Computed values

Compound & Case & Functional & Remark & IR intensity per cell from the dynamic dipole normal to the surface [km/mol] \\
\hline
β-Si$_{3}$N$_{4}$(0001) with surface densities of 6.0 nm⁻² for NH$_{2}$ and 6.0 nm⁻² for NH & band of the bend of NH bonded to two Si (mixed with the antisymmetric Si-N stretch of NH bonded to two Si; the lower in wavenumber of 2 such; one mode per cell) at the reacting site after the step Ru(dmbd)(CO)3 → Ru(dmbd)(CO)2* + CO (dmbd = 2,3-dimethylbutadiene), lateral cell size 1.5 nm² & rev-vdW-DF2 & not checked against measurements; the product may have lower forms & 11 \\
α-cristobalite SiO$_{2}$(101) surface with 4.9 single silanol groups per nm² & band of the Si-O stretch of O bonded to Hf and Si (mixed with the Hf-O stretch of O bonded to Hf and Si; one mode per cell) at the reacting site after the step O-H* + Hf(MeCp)2Me(OMe) → O-Hf(MeCp)Me(OMe)* + MeCpH, lateral cell size 1.6 nm² & rev-vdW-DF2 & not checked against measurements; the product may have lower forms & 390 \\
clean Si(001)-(2×1) surface & band of the Si-As stretch of AsH2 bonded to Si (mixed with the motion of the slab's own bonds; one mode per cell) at the reacting site after the step AsH3(g) → AsH2* + H* (at the two atoms of one dimer (bare Si and bare Sn)), lateral cell size 2.4 nm² & r2SCAN+rVV10 & not checked against measurements; the product may have lower forms; less sure, as it couples to atoms that were held & 1.2 \\
Al$_{2}$O$_{3}$(0001) (α phase, bare surface) & band of the antisymmetric deformation of CH3 bonded to Si (mixed with the umbrella of CH3 bonded to N; antisymmetric deformation of CH3 bonded to N; 5 modes per cell) at the reacting site after the step SiMe2(NMe2)2 → SiMe2(NMe2)* + NMe2*, lateral cell size 1.4 nm² & rev-vdW-DF2 & not checked against measurements; other bonds also changed, which the equation doesn't show; the product may have lower forms & 2.5 \\